Relaxed structures from a DFT study of the aqueous half-reaction [VOF3(H2O)]⁻ + H2O + H⁺ + e⁻ ⇌ [VF3(OH)(H2O)2]⁻

They can include metastable forms and fragments. Learned potentials proposed many of the starting structures.

A dissolved species (3 F, 3 H, 2 O and 1 V atoms, charge -1, triplet), relaxed in B3LYP-D4 in a continuum of water:
9
pbc="F F F"
V -0.27 -0.732 0.054
F -0.848 -0.622 -1.72
F -1.374 -0.193 1.462
F -0.637 -2.61 0.246
O 1.56 -0.91 0.392
O 0.094 1.436 -0.176
H 2.065 -0.082 0.376
H -0.455 1.96 0.43
H -0.136 1.753 -1.065

A dissolved species (3 F, 5 H, 3 O and 1 V atoms, charge -1, triplet), relaxed in B3LYP-D4 in a continuum of water:
12
pbc="F F F"
V -0.25 -0.347 0.614
F -1.62 -1.495 1.36
F 0.727 -1.726 -0.273
F -1.254 1.273 0.68
O 1.299 0.952 -0.243
O 0.651 -0.286 2.287
O -1.352 -0.467 -1.363
H 1.79 0.547 -0.977
H 1.451 0.26 2.28
H -0.813 -0.904 -2.042
H -1.588 0.398 -1.735
H 0.96 1.794 -0.589

A dissolved species (3 F, 1 H, 1 O and 1 V atoms, charge -1, triplet), relaxed in B3LYP-D4 in a continuum of water:
6
pbc="F F F"
V 0.359 -0.141 0.07
F 1.348 0.15 -1.472
F 1.317 0.548 1.509
F 0.142 -1.962 0.34
O -1.25 0.804 0.114
H -1.916 0.6 -0.562

A dissolved species (3 F, 3 H, 2 O and 1 V atoms, charge -1, triplet), relaxed in B3LYP-D4 in a continuum of water:
9
pbc="F F F"
V 0.141 0.599 0.268
F -1.163 1.602 -0.609
F 1.345 2.09 0.511
F 0.061 0.18 2.083
O -1.297 -1.052 0.03
O 1.328 -0.391 -0.786
H 2.172 0.069 -0.916
H -0.964 -1.925 0.295
H -1.623 -1.172 -0.876

A dissolved species (3 F, 3 H, 2 O and 1 V atoms, charge -1, triplet), relaxed in B3LYP-D4 in a continuum of water:
9
pbc="F F F"
V 0.048 0.219 -0.81
F 1.394 -1.004 -1.239
F -1.749 -0.124 -1.189
F 0.333 1.33 -2.355
O 0.438 1.579 0.412
O -0.302 -1.15 0.886
H 0.373 1.339 1.349
H 0.472 -1.312 1.45
H -1.007 -0.877 1.495

A dissolved species (3 F, 5 H, 3 O and 1 V atoms, charge -1, triplet), relaxed in B3LYP-D4 in a continuum of water:
12
pbc="F F F"
V -0.644 -0.349 -0.154
F -0.307 0.586 -1.784
F -0.498 -0.637 1.727
F -2.574 -0.196 -0.208
O -0.739 -2.139 -0.786
O 1.545 -0.503 -0.087
O -0.584 1.788 0.593
H 1.917 -0.366 0.799
H 0.126 -2.563 -0.89
H -0.092 2.376 -0.003
H 1.999 0.134 -0.663
H -0.149 1.87 1.457

A dissolved species (3 F, 3 H, 2 O and 1 V atoms, charge -1, triplet), relaxed in B3LYP-D4 in a continuum of water:
9
pbc="F F F"
V -0.096 -0.579 -0.601
F -0.693 0.628 -1.897
F -1.275 -1.655 0.37
F 0.381 -1.951 -1.863
O -0.759 0.992 0.801
O 1.644 -0.388 0.056
H -0.387 1.873 0.634
H 1.763 0.266 0.763
H -0.577 0.814 1.738

A dissolved species with 12 outer waters (3 F, 29 H, 15 O and 1 V atoms, charge -1, triplet), relaxed in B3LYP-D4 in a continuum of water:
48
pbc="F F F"
V -1.283 -0.114 -0.293
F -3.11 -0.718 0.064
F -0.792 -1.906 -0.858
F -1.849 1.745 -0.068
O 0.708 0.486 -0.803
O -0.777 -0.323 1.539
O -1.719 0.302 -2.334
H 1.066 0.027 -1.608
H -1.545 -0.253 2.127
H -1.583 -0.414 -2.998
H -2.547 0.803 -2.51
H 0.832 1.462 -0.971
O 2.953 -2.358 1.25
H 2.16 -2.382 1.842
H 3.103 -1.397 1.114
O -0.223 3.394 1.276
H -0.905 2.825 0.849
H 0.266 2.77 1.858
O 2.948 0.409 0.854
H 3.648 0.919 0.419
H 2.192 0.405 0.222
O -3.768 2.099 -2.004
H -3.159 2.183 -1.239
H -4.466 1.488 -1.672
O 1.041 1.309 2.701
H 0.365 0.71 2.28
H 1.843 1.143 2.16
O -5.395 0.154 -0.855
H -4.552 -0.234 -0.501
H -5.729 -0.499 -1.488
O 1.116 3.123 -1.082
H 2.063 3.316 -1.002
H 0.725 3.362 -0.202
O 1.505 -0.432 4.801
H 2.457 -0.464 4.977
H 1.395 0.274 4.117
O 0.689 -2.267 2.808
H 0.992 -1.745 3.584
H 0.146 -1.618 2.294
O 1.667 -2.988 -1.108
H 2.17 -2.79 -0.279
H 0.755 -2.669 -0.925
O -0.824 -1.939 -3.604
H 0.092 -1.595 -3.655
H -0.887 -2.208 -2.664
O 1.73 -0.951 -2.874
H 2.589 -0.702 -3.245
H 1.896 -1.739 -2.289

A dissolved species with 12 outer waters (3 F, 29 H, 15 O and 1 V atoms, charge -1, triplet), relaxed in B3LYP-D4 in a continuum of water:
48
pbc="F F F"
V -0.494 -0.248 0.347
F -1.728 -1.702 0.551
F 0.909 -1.458 -0.27
F -1.903 1.059 0.927
O 0.729 1.322 -0.167
O 0.184 -0.338 2.154
O -1.285 -0.064 -1.621
H 1.231 1.241 -1.03
H 0.874 -1.014 2.242
H -0.735 -0.245 -2.426
H -1.734 0.802 -1.758
H 0.506 2.282 -0.025
O 0.208 -0.633 -3.799
H -0.22 -0.427 -4.644
H 0.242 -1.624 -3.739
O 2.007 1.052 -2.489
H 1.399 0.489 -3.016
H 2.826 0.505 -2.414
O -1.254 3.114 2.488
H -0.514 2.73 3.021
H -1.579 2.339 1.97
O -1.683 -0.774 4.034
H -1.726 -1.728 4.193
H -0.999 -0.658 3.315
O -1.502 -3.626 -1.278
H -1.588 -2.899 -0.612
H -2.407 -3.8 -1.578
O 0.262 -3.295 -3.333
H 0.039 -3.936 -4.024
H -0.404 -3.43 -2.608
O 2.558 -2.8 -1.78
H 1.931 -3.093 -2.473
H 1.967 -2.306 -1.158
O 4.157 -0.692 -2.426
H 3.623 -1.504 -2.22
H 4.77 -0.6 -1.682
O 0.805 1.778 3.75
H 0.41 1.5 4.605
H 0.638 1.003 3.15
O 0.203 3.911 0.348
H -0.365 3.749 1.149
H -0.379 4.343 -0.295
O -2.634 2.311 -1.29
H -2.436 1.989 -0.377
H -2.074 3.094 -1.403
O -0.562 0.751 6.001
H -1.235 1.368 6.325
H -1.039 0.162 5.363

A dissolved species with 12 outer waters (3 F, 27 H, 14 O and 1 V atoms, charge -1, triplet), relaxed in B3LYP-D4 in a continuum of water:
45
pbc="F F F"
V -1.314 -0.172 0.468
F -2.962 -0.311 -0.406
F -1.158 0.057 2.313
F -1.133 -2.164 0.559
O 0.252 -0.07 -0.505
O -1.525 1.937 0.257
H 0.54 0.803 -0.827
H -0.722 2.411 0.606
H -1.524 2.119 -0.723
O -0.573 -2.789 -2.104
H -0.849 -2.653 -1.173
H 0.383 -2.599 -2.075
O 3.499 0.583 -0.881
H 3.168 -0.337 -1.029
H 4.434 0.576 -1.135
O -2.066 -0.517 -3.009
H -2.58 -0.455 -2.178
H -1.46 -1.269 -2.826
O -1.22 2.145 -2.445
H -0.245 2.186 -2.346
H -1.412 1.218 -2.714
O 2.701 1.353 1.715
H 3.026 1.041 0.841
H 2.278 0.567 2.14
O 0.79 3.091 1
H 1.487 2.467 1.353
H 0.868 3.91 1.51
O -3.142 -3.649 1.544
H -3.217 -4.421 0.965
H -2.407 -3.12 1.161
O 1.324 -2.962 1.288
H 1.315 -3.849 1.676
H 0.39 -2.772 1.035
O 2.108 -1.785 -1.199
H 2.13 -2.37 -0.416
H 1.37 -1.151 -0.96
O 1.482 2.407 -1.637
H 1.314 2.835 -0.771
H 2.261 1.828 -1.483
O -3.872 2.622 1.608
H -3.047 2.43 1.11
H -4.06 3.553 1.422
O 1.412 -0.729 2.976
H 1.473 -1.552 2.44
H 0.483 -0.443 2.854

A dissolved species with 12 outer waters (3 F, 27 H, 14 O and 1 V atoms, charge -1, triplet), relaxed in B3LYP-D4 in a continuum of water:
45
pbc="F F F"
V -1.171 -0.332 0.441
F -2.286 -0.124 -1.052
F -1.799 0.078 2.156
F -1.586 -2.234 0.607
O 0.663 -0.655 0.22
O -0.741 1.742 0.269
H 1.255 0.121 0.117
H -1.507 2.358 0.412
H -0.326 1.986 -0.592
O 2.46 1.578 -0.045
H 3.323 1.333 -0.408
H 1.937 1.928 -0.805
O -0.686 -3.668 -1.427
H -1.076 -3.198 -0.647
H 0.277 -3.464 -1.355
O 0.669 2.185 -2.021
H 0.7 1.386 -2.616
H 0.624 2.961 -2.599
O -0.412 1.856 3.686
H 0.508 1.749 3.343
H -0.941 1.218 3.159
O 2.149 1.371 2.759
H 2.096 0.389 2.806
H 2.235 1.551 1.799
O 1.875 -2.721 -1.014
H 1.459 -1.932 -0.572
H 2.273 -2.374 -1.826
O -2.774 3.415 0.851
H -2.38 3.812 1.671
H -2.869 4.153 0.23
O 0.838 -0.052 -3.521
H 0.053 -0.649 -3.394
H 1.592 -0.556 -3.18
O -1.378 -1.587 -3.148
H -1.812 -1.03 -2.466
H -1.126 -2.396 -2.643
O -1.579 4.241 3.158
H -0.89 4.903 3.001
H -1.09 3.398 3.364
O -1.299 -6.336 -1.592
H -1.735 -6.44 -2.451
H -1.08 -5.373 -1.538
O 1.722 -1.396 2.638
H 2.505 -1.945 2.481
H 1.327 -1.248 1.742
